Formula; Space group; System; Functional; Remark; Result
triclinic TiSnPt2Se8; P-1, triclinic; Nb replacing Pt (Nb(Pt)), 1 out of 4; r2SCAN+SOC; -; density of states within about 0.4 eV of the Fermi level 0.215 states/eV per atom
tetragonal ZnV2O4; -; Ge replacing Zn (Ge(Zn)), 1 out of 4; r2SCAN; not the ground state; "density of states within about 0.4 eV of the Fermi level 0.389 states/eV per atom; spin polarisation near the Fermi level 99.55 %; net spin moment of the cell 16 μB; largest spin moment on one atom 1.713 μB"
trigonal MnFe2Co4Pd2; P3m1, trigonal; -; LDA; -; "density of states within about 0.4 eV of the Fermi level 1.390 states/eV per atom; spin polarisation near the Fermi level -24.65 %; largest spin moment on one atom 2.509 μB"
HfNbN2; P-6m2; neutral Nb-on-Hf antisite (site 1 of 2), 48-atom cell; r2SCAN; -; density of states within about 0.4 eV of the Fermi level 0.279 states/eV per atom
orthorhombic Ti2NbCo6Al3; Pmm2, orthorhombic; Ta replacing Ti (Ta(Ti)) (next to 4 Al and 8 Co), 1 out of 8; BLYP; -; density of states within about 0.4 eV of the Fermi level 0.813 states/eV per atom
orthorhombic Sr7CaSb2As2; Immm, orthorhombic; closely spaced dopants; PBEsol; -; "density of states within about 0.4 eV of the Fermi level 0.536 states/eV per atom; interaction energy of the pair (negative for attraction) -0.019 eV"
tetragonal YHfGe; P4/nmm, tetragonal; neutral missing Hf atom (v(Hf)), 24-atom simulation cell; r2SCAN; -; density of states within about 0.4 eV of the Fermi level 0.790 states/eV per atom
tetragonal CrTiZrN3; I4mm, tetragonal; O replacing N (O(N)) (next to 4 Cr, 1 Ti and 1 Zr), 1 out of 15; r2SCAN; -; "density of states within about 0.4 eV of the Fermi level 0.366 states/eV per atom; spin polarisation near the Fermi level -2.92 %; net spin moment of the cell 12.4 μB; largest spin moment on one atom 2.944 μB"